Within GGA-PBE, ScYTa2O8 (space group C2) is found to have an average nearest-neighbor distance at the 8-coordinate Sc site of 2.290 Å.
monoclinic wolframite scandium niobate was studied in GGA-PBEsol, where its average nearest-neighbor distance at the 8-coordinate Sc site equals 2.376 Å.